compound & space group & case & theory & result \\
\hline
rutile zinc(II) fluoride & - & -3% uniaxial strain along [001] & DFT (PBEsol) & effective mass of electrons 0.43 m0 \\
Sn$_2$PbSi$_5$ & Cmm2 & - & DFT (PBEsol) & volume per atom 25.4 Å³/atom \\
LaPbAlTiO$_6$ & P4$_2$/mmc & - & DFT (PBEsol) & volume per atom 11.4 Å³/atom \\
Bi$_2$Sb$_4$SeTe$_8$ & Cm & - & PBE0@PBE & theoretical direct gap E$_g$,dir 0.995 eV \\